DFT results

According to HSE03, AlCo₂GaPd₂Ti₂ (P4̄m2, tetragonal) has a theoretical bandgap of 0.00 eV.

At the r²SCAN+D3(BJ) level, Al₂Mg₃N₈P₂Zn (P1, triclinic) shows a theoretical bandgap of 3.74 eV.